With DFT-PBEsol, we obtain for ordered In0.5Al1.5O3 (space group #148) a calculated smallest direct gap of 3.788 eV.